DFT results

r2SCAN+rVV10 run on βII-lithium iron silicate, antimony dopant on an iron site, 1 of 4 replaced finished: net spin magnetic moment per cell = 11 Bohr magnetons, largest local spin magnetic moment μ_spin = 3.215 Bohr magnetons
LDA run on seligmannite (CuPbAsS3), neutral interstitial hydrogen, 24 atoms/cell (remark: doubtful: a missing or small moment may come from starting with too little spin, or none) finished: net spin magnetic moment per cell = 0.000 Bohr magnetons, largest local spin magnetic moment μ_spin = 0.000 Bohr magnetons
DD-PBE0 run on In5AlP4Sb2 in Pmm2, neutral antimony antisite on the indium site (next to 3 P and 1 Sb), 24 atoms/cell finished: net spin magnetic moment per cell = 0.000 Bohr magnetons, largest local spin magnetic moment μ_spin = 0.000 Bohr magnetons
HSE06 run on BaTlO6I in P312, neutral interstitial copper, 27 atoms/cell finished: net spin magnetic moment per cell = 1 Bohr magnetons, largest local spin magnetic moment μ_spin = 0.743 Bohr magnetons
r2SCAN+rVV10 run on MgTl2ZnF6 in Fm-3m, copper dopant on a zinc site, 1 of 4 replaced finished: net spin magnetic moment per cell = 1 Bohr magnetons, largest local spin magnetic moment μ_spin = 0.805 Bohr magnetons
rSCAN run on Sr2GeO4 in P21/c, Fe substituting for Ge, 1 in 4 finished: net spin magnetic moment per cell = 4 Bohr magnetons, largest local spin magnetic moment μ_spin = 3.094 Bohr magnetons
r2SCAN run on RbNaPtF6 in P312, neutral F vacancy, 27-atom cell finished: net spin magnetic moment per cell = 1 Bohr magnetons, largest local spin magnetic moment μ_spin = 0.634 Bohr magnetons
r2SCAN+D4 run on Mg2Cd3ZnSe6 in Cm, neutral magnesium monovacancy (site 1 of 2), 36 atoms/cell (remark: doubtful: the moment doesn't fit the electron count, so bands are partly filled on this k-mesh) finished: net spin magnetic moment per cell = 1.251 Bohr magnetons, largest local spin magnetic moment μ_spin = 0.208 Bohr magnetons
PBEsol run on Y2S2Se in Immm, arsenic dopant on a sulfur site, 1 of 14 replaced finished: net spin magnetic moment per cell = 1 Bohr magnetons, largest local spin magnetic moment μ_spin = 0.432 Bohr magnetons
vdW-DF-cx run on spinel CdRh2O4, neutral rhodium antisite on the cadmium site, 28 atoms/cell finished: net spin magnetic moment per cell = 3 Bohr magnetons, largest local spin magnetic moment μ_spin = 1.825 Bohr magnetons
PBEsol run on BaLa2O4 in Cmcm, P substituting for O (next to 2 Ba and 2 La), 6.25% P finished: net spin magnetic moment per cell = 1 Bohr magnetons, largest local spin magnetic moment μ_spin = 0.505 Bohr magnetons
r2SCAN run on TiMnIrGe in F-43m, neutral Ti vacancy, 32-atom cell (remark: doubtful: the moment doesn't fit the electron count, so bands are partly filled on this k-mesh) finished: net spin magnetic moment per cell = 4.222 Bohr magnetons, largest local spin magnetic moment μ_spin = 1.840 Bohr magnetons
r2SCAN run on Ge3N4 in P31c, V substituting for Ge (site 2 of 2), 1 in 12 finished: net spin magnetic moment per cell = 1 Bohr magnetons, largest local spin magnetic moment μ_spin = 0.804 Bohr magnetons
r2SCAN run on VH4O2Cl2 in C2/m, S substituting for Cl, 1 in 10 (remark: not the ground state) finished: net spin magnetic moment per cell = 14 Bohr magnetons, largest local spin magnetic moment μ_spin = 2.394 Bohr magnetons
HSE06 run on MgGd3O in R-3m, Li substituting for Mg, 1 in 6 (remark: doubtful: the result may have an error that comes from the set-up or the analysis) finished: net spin magnetic moment per cell = 0.846 Bohr magnetons
r2SCAN run on Co3NiAl3 in R3m, ruthenium dopant on a cobalt site (site 1 of 3), x_Ru = 8.33% (remark: doubtful) finished: net spin magnetic moment per cell = 20.18 Bohr magnetons